Within LDA, ZrHfGe₂O₈ (P422) (remark: doubtful: it includes the strain energy of another functional's geometry) is found to have a ΔE_f of -2.91 eV per atom.
BiSn₄Ga₂Au₄Sb (P-42m) was studied in r2SCAN (remark: doubtful: it includes the strain energy of another functional's geometry), where its ΔE_f equals -0.01 eV per atom.
Within PBEsol, cubic sodium bismuthide is found to have a ΔE_f of -0.38 eV per atom. Experiment gives Na3Bi (P63/mmc) a formation enthalpy of -190.5 kJ/mol, or -0.4936 eV/atom.
Within PBE, MoTaN₂ (P3m1) is found to have a ΔE_f of -0.71 eV per atom.
L12 PdCu3 (Pm-3m) was studied in PBE (remark: doubtful: it includes the strain energy of another functional's geometry), where its ΔE_f equals -0.07 eV per atom.
Within SevenNet-l3i5 (machine-learned potential), ilmenite-type ZnTiO3 (R-3) is found to have a ΔE_f of -2.38 eV per atom. Experiment gives it a formation enthalpy of -309.1 kcal/mol (298 K).
GaIn₅P₃As₃ (P31m) was studied in PBE, where its ΔE_f equals -0.24 eV per atom.
VZrTe₃S₅ (P1) was studied in TPSS (remark: doubtful: it includes the strain energy of another functional's geometry), where its ΔE_f equals -0.51 eV per atom.
RuHfCaSrO₆ (I-4) was studied in rSCAN (remark: doubtful: it includes the strain energy of another functional's geometry), where its ΔE_f equals -2.89 eV per atom.
LaTi2BiO6 (Pmm2) was studied in PBEsol, where its ΔE_f equals -2.76 eV per atom.
Ga₃InAsPSb₂ (Cm) was studied in r2SCAN (remark: doubtful: it includes the strain energy of another functional's geometry), where its ΔE_f equals -0.30 eV per atom.
Within vdW-DF, a two-dimensional crystal of gamma-gallium selenide (1 layer) (remark: doubtful: it includes the strain energy of another functional's geometry) is found to have a ΔE_f of -0.55 eV per atom.
VTi₂Zr₃C₆ (C2/m) was studied in PBE, where its ΔE_f equals -0.78 eV per atom.
Within PET-OMat-S (machine-learned potential), CaSiTe₃ (R3m) (remark: doubtful: it includes the strain energy of another functional's geometry) is found to have a ΔE_f of -0.42 eV per atom.
Within PBE, TaNb2CN2 (Pm) is found to have a ΔE_f of -0.90 eV per atom.
Al₃NPAs (P3m1) was studied in PBEsol, where its ΔE_f equals -0.48 eV per atom.
Within r2SCAN+D3(BJ)-ATM, GaAl₂Li₃S₆ (C2) (remark: doubtful: it includes the strain energy of another functional's geometry) is found to have a ΔE_f of -1.21 eV per atom.
Within PBE, Sn₄La (Cmcm) is found to have a ΔE_f of -0.42 eV per atom.
Within MACE-MPA-0 (machine-learned potential), HgPd₂Pt (C2/m) is found to have a ΔE_f of -0.05 eV per atom.
Within LDA, a two-dimensional crystal of VInSe₄ (Pmn2₁) (1 layer) (remark: doubtful: it includes the strain energy of another functional's geometry) is found to have a ΔE_f of -0.35 eV per atom.
Within r2SCAN+D3(BJ), VMo₃S₈ (Pmm2) is found to have a ΔE_f of -1.05 eV per atom.
Rb2Se3 (Cmc21) was studied in PBEsol, where its ΔE_f equals -0.80 eV per atom.
Bi₂BrI₅ (Cm) was studied in LDA+SOC (remark: doubtful: it includes the strain energy of another functional's geometry), where its ΔE_f equals -0.79 eV per atom.
Within WC, Sn4Si4C5Ge3 (Pm) (remark: doubtful: it includes the strain energy of another functional's geometry) is found to have a ΔE_f of 0.48 eV per atom.
InScSiGeO₇ (P1) was studied in WC, where its ΔE_f equals -2.49 eV per atom.
Ti2MoWGe4Si4 (C2) was studied in r2SCAN+rVV10 (remark: doubtful: it includes the strain energy of another functional's geometry), where its ΔE_f equals -0.28 eV per atom.
Within PBEsol, ZnCdMgO₃ (Cm) is found to have a ΔE_f of -1.71 eV per atom.
Ga₃AlNb₂Sc₂Sb₄ (Cm) was studied in PBEsol, where its ΔE_f equals -0.34 eV per atom.
Within PBE, AuGa (Pnma) is found to have a ΔE_f of -0.26 eV per atom.
Within PBE, In3Al3P3Sb2As (P31m) is found to have a ΔE_f of -0.22 eV per atom.
Within r2SCAN+SOC, TaHfC₂ (R-3m) (remark: doubtful: it includes the strain energy of another functional's geometry) is found to have a ΔE_f of -0.98 eV per atom.
Within PET-OMAD-S (machine-learned potential), Ge₃Sn₃N₈ (R-3m) is found to have a ΔE_f of -0.01 eV per atom.